- grain boundary diffusion of Al along the Σ5 (310)[001] symmetric tilt grain boundary in fcc Ir: r2SCAN (remark: this method missed its lab check) relative energy of substitutional Al, referenced to the most stable Al state there 0.00 eV, ΔE(Al_Ir–V_Ir) vs. the lowest-energy Al configuration there 1.30 eV, energy of interstitial or interstitialcy Al above the most favourable Al configuration there 0.72 eV